| crystal | space group | method | energy of formation [eV per atom] |
|---|---|---|---|
| Al4In2N3P3 | P3m1 | PBEsol | -0.41 |